C<sub>8</sub>H<sub>28</sub>F<sub>10</sub>N<sub>4</sub>O<sub>2</sub>Ti<sub>2</sub> (space group P2<sub>1</sub>/c, no. 14), at 2.5 GPa | r²SCAN (remark: not the ground state; without LO-TO splitting) | highest phonon wavenumber at q = 0 (without LO–TO splitting) 3561 1/cm
cobalt indium lead oxide (CoIn<sub>2</sub>PbO<sub>6</sub>) (space group R3, no. 146) | CHGNet 0.3.0 (machine-learned potential) (remark: without LO-TO splitting) | highest phonon wavenumber at q = 0 (without LO–TO splitting) 457 1/cm
indium tin telluride (In<sub>2</sub>SnTe) (space group I-42d, no. 122) | GGA-PBEsol (remark: without LO-TO splitting) | highest phonon wavenumber at q = 0 (without LO–TO splitting) 191 1/cm
iron gallium germanide (FeGa<sub>6</sub>Ge<sub>2</sub>) (space group P-62m, no. 189) | r²SCAN (remark: without LO-TO splitting) | highest phonon wavenumber at q = 0 (without LO–TO splitting) 260 1/cm
intermetallic GdMnRuSn<sub>2</sub> (space group I-4m2, no. 119) | PET-OMat-S (machine-learned potential) (remark: without LO-TO splitting) | highest phonon wavenumber at q = 0 (without LO–TO splitting) 225 1/cm
CS<sub>14</sub> (space group R-3m, no. 166), at 6 GPa | PET-OMat-S+D3(BJ) (machine-learned potential) (remark: without LO-TO splitting) | highest phonon wavenumber at q = 0 (without LO–TO splitting) 1520 1/cm
Sc2Pd3Au4 (space group C2/m) | PET-MAD-S 1.6 (machine-learned potential) (remark: without LO-TO splitting) | highest phonon wavenumber at q = 0 (without LO–TO splitting) 213 1/cm
TiMoCN (space group R3m, no. 160) | PET-OMAD-S (machine-learned potential) (remark: without LO-TO splitting) | highest phonon wavenumber at q = 0 (without LO–TO splitting) 696 1/cm
Sc5Bi (space group Cmmm) | PET-MAD-S 1.6 (machine-learned potential) (remark: without LO-TO splitting) | highest phonon wavenumber at q = 0 (without LO–TO splitting) 225 1/cm
Li2TcF6 (space group P-3m1) | PET-MAD-S 1.6 (machine-learned potential) (remark: without LO-TO splitting) | highest phonon wavenumber at q = 0 (without LO–TO splitting) 635 1/cm
InGa<sub>2</sub>BSb<sub>4</sub> (space group R3m, no. 160) | PET-OMat-S (machine-learned potential) (remark: without LO-TO splitting) | highest phonon wavenumber at q = 0 (without LO–TO splitting) 516 1/cm
rock-salt neptunium monosulfide, +2.4% biaxial strain in the (001) plane, other dimensions held | GGA-PBEsol (remark: without LO-TO splitting) | highest phonon wavenumber at q = 0 (without LO–TO splitting) 311 1/cm
Ga<sub>5</sub>N<sub>3</sub>PAs (space group R3m, no. 160) | PET-MAD-S 1.6 (machine-learned potential) (remark: without LO-TO splitting) | highest phonon wavenumber at q = 0 (without LO–TO splitting) 663 1/cm
PtSbSe (space group Pmn21) | LDA (remark: without LO-TO splitting) | highest phonon wavenumber at q = 0 (without LO–TO splitting) 221 1/cm
C20H14N2O8 (space group P-1) | rVV10 (remark: without LO-TO splitting) | highest phonon wavenumber at q = 0 (without LO–TO splitting) 3132 1/cm
C<sub>12</sub>H<sub>36</sub>Cl<sub>12</sub>O<sub>6</sub>S<sub>6</sub>Tc<sub>3</sub> (space group P-1, no. 2), at 3 GPa | rVV10 (remark: without LO-TO splitting) | highest phonon wavenumber at q = 0 (without LO–TO splitting) 3136 1/cm